First-principles data

With RPBE on r2SCAN geometries, we obtain for Hf impurity in CoSi2 (Fm-3m) (rich limits from the elemental reference phases or the onset of spontaneous vacancy formation, neglecting secondary compound phases) (remark: the same calculation in r2SCAN missed its lab check; this route is in doubt) an equilibrium Ea for Co-vacancy-assisted diffusion from the ground-state site, Co-rich of 6.52 eV and an activation energy for Co-vacancy-mediated diffusion at equilibrium under Si-rich conditions, referenced to the most stable site of 3.43 eV.